First-principles data

Calculations on the gas-phase dissociation ScMe2⁺ → ScMe + CH3⁺ with ωB97M-V//ωB97X-D3(BJ) (remark: not checked against measurements; spin-contaminated) yield an energy change on dissociation at 0 K of 6.26 eV.
Calculations on the gas-phase dissociation IrF2Cl2⁺ → IrF2Cl + Cl⁺ with ωB97M-V//ωB97X-D3(BJ) (remark: not checked against measurements; a ground state's spin is unsure) yield an energy change on dissociation at 0 K of 4.69 eV.